Simulation summary

Q: What does PBEsol give for Fe₂Ni₅ (R3̄m, No. 166) (biaxially strained by +1.5% in the (112̄0) plane)?
A: The mean density of states in a window of roughly ±0.2 eV centred on EF is 1.364 states/eV per atom, the spin polarisation near the Fermi level is -59.12 %, the maximum spin magnetic moment on a single atom is 2.403 μB, the strain energy is 5.563 meV per atom and the mean biaxial stress (tension positive) is 5.634 GPa.

Q: What does r2SCAN give for CsCl-type AuZn (at the lattice parameters of TiAu)?
A: The mean density of states in a window of roughly ±0.2 eV centred on EF is 0.240 states/eV per atom and the average Fermi velocity is 15.76 10⁵ m/s.